With HISS, we obtain for LaPtIn3 (space group I4mm) (-1% biaxial strain in the (001) plane) a computed band gap of 0.00 eV.
With PET-OMAD-S (machine-learned potential), we obtain for ZrPd2Zn (space group P63/mmc) a lowest optical phonon at the zone centre (negative if imaginary) of 69.46 cm⁻¹.
Calculations on W4AlGe (tungsten aluminum germanide) (space group I422) (on the lattice of Ta4AlGe) with hybrid DFT (HSE06) (remark: without LO-TO splitting) yield a highest zone-center phonon frequency of 414 cm-1.
With PET-MAD-S 1.6 (machine-learned potential), we obtain for Hg4ZnS4Te (space group Imm2) (remark: without LO-TO splitting) a highest zone-center phonon frequency of 271 cm-1.
Calculations on D022 VAl3 (space group I4/mmm) (+1.6% uniaxial strain along [100]) with DFT (PBEsol) (remark: without LO-TO splitting) yield a highest zone-center phonon frequency of 384 cm-1.
Calculations on KAlO2 (potassium aluminum oxide) (space group P-3m1) with SCAN0 yield a computed smallest direct gap of 7.485 eV.
Calculations on CaMgAsI (space group R-3m) (on the lattice of CaMgSbI) with HSE06+D3 yield a mean distance to the nearest neighbour of 2.916 Å and a mean distance from the As site to its 7 nearest neighbours of 2.930 Å.
With DFT (PBEsol), we obtain for RbAgSe (rubidium silver selenide) (space group P4/nmm) an elastic constant C33 of 37.98 GPa, an elastic constant C44 of 10.23 GPa, a Poisson's ratio (Hill average) of 0.294, a longitudinal speed of sound in a polycrystal of 2.803 km/s, a transverse speed of sound in a polycrystal of 1.514 km/s and an elastic Debye temperature of 167.5 K.
With r2SCAN+D3(BJ)-ATM, we obtain for Sr3Ca5N4Se (space group Cm) (remark: doubtful: the cell and its end members may not have kept one structure) an energy of mixing from Ca8N4Se and Sr8N4Se in the F-43m structure of -15.90 meV/atom.
With DFT (PBEsol), we obtain for Ru4RhAl5 intermetallic (space group P4/mmm) a density of states within about 0.2 eV of the Fermi level of 0.651 states/eV per atom, a shear modulus (Hill average) of 115.0 GPa, a Young's modulus (Hill average) of 293.5 GPa, an elastic constant C11 of 342.8 GPa, an elastic constant C12 of 157.5 GPa and an elastic constant C13 of 154.3 GPa.
With DFT (r2SCAN), we obtain for HgPbZn3S3Te2 (space group Cm) a hole mass (harmonic mean over directions) of 0.369 m_e.
Calculations on AuAlSe2 (space group P-4m2) with MS2 (remark: doubtful: it includes the strain energy of another functional's geometry) yield a formation energy of -0.30 eV/atom.
With rVV10, we obtain for VTe2 (space group P63mc) (remark: without LO-TO splitting) a highest zone-center phonon frequency of 254 cm-1.
With DFT (PBEsol), we obtain for ScRhPtZn intermetallic (space group F-43m) a formation energy of -0.87 eV/atom.
With DFT-LDA, we obtain for Cs4H4S2TeSe (space group Cm) (remark: doubtful) a hole mass (harmonic mean over directions) of 0.762 m_e.
Calculations on ScSbO4 (space group Cmmm) with LMBJ yield a hole mass (harmonic mean over directions) of 2.215 m_e.